CaV₃O₈ (space group C2/m)
functional: r2SCAN+U shifted to the HSE06 gap
index of refraction at 589 nm for light polarized 5° from the c-axis: 2.13
index of refraction along b at a wavelength of 589 nm: 2.16
refractive index at 589 nm nearly normal to the bc plane: 2.22

AgScSe₂ (space group Cm)
functional: r2SCAN shifted to the HSE06 gap
real part of the refractive index at 589 nm with the electric field 10° off the a axis: 3.38
index of refraction at 589 nm for light polarized 35° from the c-axis: 3.55
index of refraction along b at a wavelength of 589 nm: 3.60

NH₄N₂SO₂F₅ (space group P2₁/m)
functional: r2SCAN+rVV10 shifted to the HSE06 gap
index of refraction along b at a wavelength of 589 nm: 1.44
real part of the refractive index at 589 nm with the electric field 23° off the a axis: 1.62
index of refraction at 589 nm for light polarized 34° from the c-axis: 1.67

FeB4O7 (space group P21/m)
functional: r2SCAN+U shifted to the HSE06 gap
index of refraction at 589 nm for light polarized 10° from the c-axis: 1.75
refractive index at 589 nm nearly normal to the bc plane: 1.76
index of refraction along b at a wavelength of 589 nm: 1.78

Sr4N2HBr (space group R-3m)
functional: r2SCAN shifted to the HSE06 gap
ordinary index n_o at 589 nm (E ⊥ c): 2.27
n_c(589 nm): 2.33

Co(BF4)F (space group C2/c)
functional: r2SCAN+U shifted to the HSE06 gap
refractive index along a* (λ = 589 nm): 1.38
index of refraction along b at a wavelength of 589 nm: 1.38
n_c(589 nm): 1.41

AgMo₂O₂(PO₄)(P₂O₇) (space group P2₁/c)
functional: r2SCAN+U shifted to the HSE06 gap
real part of the refractive index at 589 nm with the electric field 4° off the a axis: 1.86
refractive index n for 589 nm light polarised almost normal to the a–b plane: 1.96
index of refraction along b at a wavelength of 589 nm: 1.97

BaCa₂PbCl₈ (space group P2/m)
functional: r2SCAN+rVV10 shifted to the HSE06 gap
index of refraction at 589 nm for light polarized 3° from the c-axis: 1.77
refractive index at 589 nm nearly normal to the bc plane: 1.80
index of refraction along b at a wavelength of 589 nm: 1.81